{"formula": "amorphous InGaZnO4", "case": "O atom (bonded to 2 In and 2 Zn; 2.80 Å from the defect) at interstitial H (charge -1; as H on metal; nearest metals Zn at 1.6 Å, Zn at 1.8 Å, Ga at 2.6 Å, Zn at 2.7 Å and In at 3.2 Å)", "xc": "HSE06 on r2SCAN geometries", "remark": "such values missed their lab check; a learned potential made the glass; usually not the lowest form at this charge", "quadrupole coupling C_Q of ¹⁷O [MHz]": 3.67}